Compound; Symmetry; Theory; Result
YAsP₄; P2₁/m; DFT (r2SCAN); "EFG V_zz (Y) 5.51 ×10²¹ V/m²; Y quadrupolar asymmetry parameter η_Q 0.01; EFG V_zz (As) -28.3 ×10²¹ V/m²; As quadrupolar asymmetry parameter η_Q 0.32; magnitude of the As quadrupole coupling constant 213 MHz; highest nuclear quadrupole resonance frequency of arsenic 108 MHz"
Zr4MoRu3; P4/mmm; DFT (r2SCAN); "EFG V_zz (Mo) 5.34 ×10²¹ V/m²; Mo quadrupolar asymmetry parameter η_Q 0.01; magnitude of the Mo quadrupole coupling constant 2.84 MHz; highest nuclear quadrupole resonance frequency of molybdenum 0.851 MHz"
Sr₃ScZr₂As₆; C2/m; r2SCAN+rVV10; "EFG V_zz (Sc) -0.58 ×10²¹ V/m²; Sc quadrupolar asymmetry parameter η_Q 0.01; magnitude of the Sc quadrupole coupling constant 3.07 MHz; highest nuclear quadrupole resonance frequency of scandium 0.658 MHz; EFG V_zz (Zr) -1.17 ×10²¹ V/m²; Zr quadrupolar asymmetry parameter η_Q 0.00"
PdTe₂ (palladium ditelluride); Pnma; r2SCAN+rVV10; "EFG V_zz (Pd) 1.04 ×10²¹ V/m²; Pd quadrupolar asymmetry parameter η_Q 0.81; magnitude of the Pd quadrupole coupling constant 16.6 MHz; highest nuclear quadrupole resonance frequency of palladium 4.53 MHz"
C₅H₈Cl₃MnNO; P2₁/c; r2SCAN+rVV10; "EFG V_zz (N) 1.72 ×10²¹ V/m²; N quadrupolar asymmetry parameter η_Q 0.06; magnitude of the N quadrupole coupling constant 0.849 MHz; highest nuclear quadrupole resonance frequency of nitrogen 0.649 MHz; EFG V_zz (Mn) 1.98 ×10²¹ V/m²; Mn quadrupolar asymmetry parameter η_Q 0.48"
Sr₂HfSnO₆; P2₁/c; DFT (r2SCAN); "EFG V_zz (Sr) -4.32 ×10²¹ V/m²; Sr quadrupolar asymmetry parameter η_Q 0.58; magnitude of the Sr quadrupole coupling constant 31.9 MHz; highest nuclear quadrupole resonance frequency of strontium 5.16 MHz; EFG V_zz (Hf) 1.95 ×10²¹ V/m²; Hf quadrupolar asymmetry parameter η_Q 0.53"
K₃CuO₃; P-1; DFT (r2SCAN); "EFG V_zz (Cu) -7.74 ×10²¹ V/m²; Cu quadrupolar asymmetry parameter η_Q 0.13; magnitude of the Cu quadrupole coupling constant 41.2 MHz; highest nuclear quadrupole resonance frequency of copper 20.6 MHz"
ordered CaTe₀.₂₅Se₀.₇₅; P2/c; r2SCAN+rVV10; "EFG V_zz (Te) 1.59 ×10²¹ V/m²; Te quadrupolar asymmetry parameter η_Q 0.74"
RbTh2Se6; Immm; r2SCAN+rVV10; "EFG V_zz (Rb) -2.13 ×10²¹ V/m²; Rb quadrupolar asymmetry parameter η_Q 0.61; magnitude of the Rb quadrupole coupling constant 6.87 MHz; highest nuclear quadrupole resonance frequency of rubidium 3.64 MHz; EFG V_zz (Th) 12.2 ×10²¹ V/m²; Th quadrupolar asymmetry parameter η_Q 0.20"
Sr₂NiF₇; P2₁/c; r2SCAN+U; "EFG V_zz (Ni) -12.2 ×10²¹ V/m²; Ni quadrupolar asymmetry parameter η_Q 0.35; magnitude of the Ni quadrupole coupling constant 47.6 MHz; highest nuclear quadrupole resonance frequency of nickel 24.3 MHz"
Pt₁₅ZnSn₄; P4/mmm; DFT (r2SCAN); "EFG V_zz (Zn) -0.06 ×10²¹ V/m²; Zn quadrupolar asymmetry parameter η_Q 0.00; magnitude of the Zn quadrupole coupling constant 0.184 MHz; highest nuclear quadrupole resonance frequency of zinc 0.055 MHz"
orthorhombic CsAgCl₂; -; r2SCAN+rVV10; "EFG V_zz (Cs) 1.51 ×10²¹ V/m²; Cs quadrupolar asymmetry parameter η_Q 0.50; magnitude of the Cs quadrupole coupling constant 0.125 MHz; highest nuclear quadrupole resonance frequency of cesium 0.026 MHz; EFG V_zz (Ag) -4.39 ×10²¹ V/m²; Ag quadrupolar asymmetry parameter η_Q 0.45"